Simulation summary

| formula | case | theory | remark | result |
|---|---|---|---|---|
| Si(100)(2×1)-H, one H atop each dimer atom | etch step (*Si)2(*SiH)SiH + H2O(g) → (*Si)2(*SiH)Si(OH) + H2(g) (H2O replacing H), cell area 1.18 nm² | rev-vdW-DF2//r2SCAN+rVV10 | not checked against measurements | adsorption energy before reaction (negative if bound) -0.21 eV; E_rxn, isolated reactants to isolated products -0.58 eV; ΔE_rxn (separated reactants → adsorbed products, before desorption) -0.64 eV; E_des of the gaseous product 0.06 eV |
| clean buckled-dimer Ge(100)-p(2×2) | reaction MoO2Cl2 → MoO2Cl* + Cl* (dissociative adsorption), surface supercell of 1.28 nm² | HSE06-D3(BJ)//r2SCAN+rVV10 | not checked against measurements | adsorption energy before reaction (negative if bound) -1.65 eV; energy of reaction, from isolated reactants to product -2.08 eV; energy of the product at the best site found, relative to the separated reactants -2.31 eV |
| α-cristobalite SiO₂(101) with 4.9 single Si-OH groups per nm² | reaction Hf-O-H* + HfCl4 → Hf-O-HfCl3* + HCl (next cycle's ligand exchange; following O-H* + HfCl4 → O-HfCl3* + HCl and then O-HfCl3* + H2O → O-HfCl2(OH)* + HCl and then O-HfCl2(OH)* + H2O → O-HfCl(OH)2* + HCl and then O-HfCl(OH)2* + H2O → O-Hf(OH)3* + HCl; the grafted Hf is bonded to one O and one OH of the surface), surface supercell of 1.63 nm² | HSE06-D3(BJ)//r2SCAN+rVV10 | not checked against measurements | adsorption energy before reaction (negative if bound) -2.00 eV; energy of reaction between isolated reactants and isolated products -0.76 eV; ΔE_rxn from the separated reactants to the adsorbed products, prior to desorption -0.81 eV; product desorption energy 0.05 eV |
| amorphous HfOF₂ | ligand transfer F* + AlCl(CH3)2 → CH3* + AlFCl(CH3), which hands CH3 to a top Hf atom (originally bonded to 6 F), cell area 1.39 nm² | r2SCAN+rVV10 | not checked against measurements; one site of one small amorphous model | adsorption energy before reaction (negative if bound) -2.01 eV; E_rxn, isolated reactants to isolated products 0.40 eV; ΔE_rxn (separated reactants → adsorbed products, before desorption) -2.18 eV; E_des of the gaseous product 2.58 eV |
| β-Si₃N₄ (0001) surface with NH₂ and NH densities of 6.0 and 6.0 nm⁻², respectively | reaction Hf-N-H* + TaCl5 → Hf-N-TaCl4* + HCl (next cycle's ligand exchange; following N-H* + HfCl4 → N-HfCl3* + HCl and then N-HfCl3* + NH3 → N-HfCl2(NH2)* + HCl and then N-HfCl2(NH2)* + NH3 → N-HfCl(NH2)2* + HCl and then N-HfCl(NH2)2* + NH3 → N-Hf(NH2)3* + HCl; the grafted Hf is bonded to one N and two NH2 of the surface), surface supercell of 1.50 nm² | ωB97M-V//r2SCAN+rVV10 | not checked against measurements; other bonds change too | adsorption energy before reaction (negative if bound) -2.82 eV |
| H-covered GaN(0001) | reaction AlCl3(g) + H* → AlCl2* + HCl(g) (exchange with a surface group; the molecule's Cl atom bonds to the surface group's H atom, and the rest of the molecule stays on the surface) at a surface Ga atom, H on three top atoms in four, 1.05 nm² cell | RPBE//r2SCAN+rVV10 | not checked against measurements | adsorption energy before reaction (negative if bound) -0.57 eV; energy of reaction between isolated reactants and isolated products 0.60 eV; ΔE_rxn from the separated reactants to the adsorbed products, prior to desorption 0.54 eV; product desorption energy 0.06 eV |
| hydrogen-passivated (2×1) reconstruction of the silicon (001) surface, outside the reaction site | reaction SiH2Cl2(g) → SiHCl2* + H* (dissociative adsorption) at the two atoms of one dimer (bare Ge and bare Ge), surface supercell of 2.36 nm² | r2SCAN+rVV10 | not checked against measurements | adsorption energy before reaction (negative if bound) -0.42 eV; energy of reaction, from isolated reactants to product -1.92 eV |
| bare anatase TiO₂(101) | ligand transfer O* + SF4 → O-SF3* + F*, which hands F to a top Ti atom (originally bonded to 5 O), cell area 1.55 nm² | RPBE//r2SCAN+rVV10 | not checked against measurements; a ligand has nearly transferred in the adsorbed state | adsorption energy before reaction (negative if bound) 0.03 eV |
| non-crystalline InGaZnO₄ with 6.9 surface OH per nm² | reaction O-H* + AlMe3 → O-AlMe2* + CH4 (first ligand exchange), surface supercell of 1.16 nm² | rev-vdW-DF2//r2SCAN+rVV10 | not checked against measurements; one patch of a glass that a learned potential made | adsorption energy before reaction (negative if bound) -1.59 eV; energy of reaction between isolated reactants and isolated products -2.85 eV; ΔE_rxn from the separated reactants to the separated products, at the most favourable site found -2.97 eV; ΔE_rxn from the separated reactants to the adsorbed products, prior to desorption -3.07 eV; product desorption energy 0.22 eV |
| otherwise H-covered 4H-SiC(000-1) with bilayer steps | reaction SiH4(g) → SiH3* + H* (dissociative adsorption) at two neighbouring atoms of a step's edge (bare Si and bare Si), 2.62 nm² cell | rev-vdW-DF2//r2SCAN+rVV10 | not checked against measurements; a structure isn't fully relaxed; its electronic state is in doubt | adsorption energy before reaction (negative if bound) -0.27 eV; energy of reaction, from isolated reactants to product -2.94 eV |
| Ir(111) clean surface | reaction HfCl4 → HfCl3* + Cl* (dissociative adsorption), surface supercell of 1.02 nm² | rev-vdW-DF2//r2SCAN+rVV10 | not checked against measurements | adsorption energy before reaction (negative if bound) -1.74 eV; energy of reaction, from isolated reactants to product -1.45 eV |
| bare (010) face of beta-phase Ga₂O₃ | ligand transfer O* + SiF4 → O-SiF3* + F*, which hands F to a top Ga atom (originally bonded to 3 O), cell area 1.37 nm² | RPBE//r2SCAN+rVV10 | not checked against measurements; the surface is metastable, as it has a lower form | adsorption energy before reaction (negative if bound) -0.52 eV; reaction energy referenced to the separated reactants -0.87 eV; lowest reaction energy found among the sites, separated reactants to product -1.48 eV |
| bare alpha-Al₂O₃(0001) | ligand transfer O* + SO2Cl2 → O-SO2Cl* + Cl*, which hands Cl to a top Al atom (originally bonded to 3 O), cell area 1.37 nm² | HSE06-D3(BJ)//r2SCAN+rVV10 | not checked against measurements | adsorption energy before reaction (negative if bound) -1.29 eV; reaction energy referenced to the separated reactants -2.78 eV |
| α-AlF₃(011̄2) + 1 AlF₃ | ligand transfer F* + SiHCl(CH3)2 → Cl* + SiHF(CH3)2, which hands Cl to the added Al atom (originally bonded to 5 F), cell area 1.92 nm² | ωB97M-V//r2SCAN+rVV10 | not checked against measurements | adsorption energy before reaction (negative if bound) -1.05 eV; E_rxn, isolated reactants to isolated products 0.13 eV; ΔE_rxn (separated reactants → adsorbed products, before desorption) -0.18 eV; E_des of the gaseous product 0.32 eV; reaction energy with the surface in its lowest-energy configuration found, separated reactants to separated products -0.09 eV |
| AlN(0001)-2x2 (clean, with Al adatoms) | reaction SiH4(g) → SiH3* + H* (dissociative adsorption; SiH3 goes to the Al adatom and H to the Al rest atom) at an adatom and the nearest rest atom (bare Al and bare Al), simulation cell of area 1.00 nm² | HSE06-D3(BJ)//r2SCAN+rVV10 | not checked against measurements | reactant adsorption energy (negative if bound) -0.74 eV |
| Ru(0001) clean surface | reaction H2O → OH* + H* (dissociative adsorption), surface supercell of 1.01 nm² | RPBE//r2SCAN+rVV10 | not checked against measurements | adsorption energy before reaction (negative if bound) -0.15 eV; energy of reaction, from isolated reactants to product -0.29 eV; energy of the product at the best site found, relative to the separated reactants -0.43 eV |